DFT results

Task: estimate the GGA-PBE result for Al2O3 (R3m, no. 160) (-2% isotropic strain within the (0001) plane).
Answer: hole mass (harmonic mean over directions) 0.788 m_e, energy relative to the unstrained cell 13.45 meV/atom and mean in-plane stress, positive in tension -11.92 GPa

Q: What does LDA give for AlGaB2N4 (Amm2, no. 38) (+2% strain along the [001] axis, no transverse cell relaxation)?
A: The hole mass (harmonic mean over directions) is 0.621 m_e.

Task: estimate the BLYP result for ScInN2 (R-3m).
Answer: hole mass (harmonic mean over directions) 0.432 m_e

Task: estimate the r²SCAN+rVV10+SOC result for TlAsF6 (R-3, no. 148).
Answer: hole mass (harmonic mean over directions) 3.784 m_e

Q: What does GGA-PBEsol give for Pb3Ti2SnO9 (Cm, no. 8)?
A: The hole mass (harmonic mean over directions) is 0.611 m_e.

Task: estimate the mBJ result for BaPbSn2O6 (Cm, no. 8) (remark: doubtful).
Answer: hole mass (harmonic mean over directions) 1.998 m_e

Task: estimate the TASK result for Cs2TiCl6 (Fm-3m) (at 1.5 GPa) (remark: doubtful).
Answer: hole mass (harmonic mean over directions) 1.864 m_e

Task: estimate the LDA result for HgClI (P-4m2) (remark: doubtful: it relaxed to a cell whose proportions differ from the given one's by over 8%).
Answer: hole mass (harmonic mean over directions) 0.448 m_e

Task: estimate the GGA-PBEsol result for Os2Si3 (Pbcn) (+3% biaxial strain in the (001) plane, other dimensions held).
Answer: hole mass (harmonic mean over directions) 0.472 m_e, energy relative to the unstrained cell 42.31 meV/atom and mean in-plane stress, positive in tension 15.07 GPa

Q: What does LDA give for alpha-NaAlO2 (R-3m) (remark: doubtful)?
A: The hole mass (harmonic mean over directions) is 2.204 m_e.

Task: estimate the GGA-PBEsol result for Zr3Hf2O10 (C2/m) (on the lattice of Zr3Ti2O10).
Answer: hole mass (harmonic mean over directions) 0.698 m_e

Task: estimate the GGA-PBE result for Sc3C2Cl (P-3m1) (remark: doubtful).
Answer: hole mass (harmonic mean over directions) 0.401 m_e

Task: estimate the r²SCAN result for La2LuAl3O9 (Cmmm, no. 65) (under 3 GPa).
Answer: hole mass (harmonic mean over directions) 0.877 m_e

Q: What does r²SCAN give for HgZn2SeTe2 (P3m1, no. 156)?
A: The hole mass (harmonic mean over directions) is 0.134 m_e.

Q: What does LDA give for Ga3AlAsP2Sb (Amm2, no. 38) (remark: doubtful)?
A: The hole mass (harmonic mean over directions) is 0.287 m_e.

Task: estimate the GGA-PBE result for a sheet of AgBP2S6 (-1.5% biaxial strain in its plane).
Answer: hole mass (harmonic mean over directions) 0.892 m_e, energy relative to the unstrained cell 3.090 meV/atom and mean in-plane stress, positive in tension -1.005 N/m